Computed values

1. interstitially incorporated H close to where an amorphous HfO2 film meets a single layer of WSe2, 0.4 Å into the monolayer WSe2 from interface 1, bonded to 1 O at charge +1, bonded to 1 Hf at charge -1: r2SCAN+rVV10 (remark: one site in one model; one charge is only metastable; its depth differs with its charge; the same calculation in HSE06 missed its lab check) ε(+1/0) − E_VBM (monolayer WSe2) 2.24 eV, ε(0/-1) − E_VBM (monolayer WSe2) -0.32 eV